First-principles data

HSE06 predicts that an O vacancy with added 2 H near the interface of orthorhombic Hf0.5Zr0.5O2(100) on amorphous SiO2 (5.9 Å into the orthorhombic Hf0.5Zr0.5O2 from interface 1) (remark: one site in one model; not checked against measurements) has a binding energy (positive if bound) relative to 2 separate atoms of interstitial H 6.2 Å into the orthorhombic Hf0.5Zr0.5O2 (Fermi level at mid-gap of orthorhombic Hf0.5Zr0.5O2) of 0.35 eV and a binding energy (positive if bound) relative to 2 separate atoms of interstitial H 6.2 Å into the orthorhombic Hf0.5Zr0.5O2 (Fermi level at the CBM of orthorhombic Hf0.5Zr0.5O2) of 0.31 eV.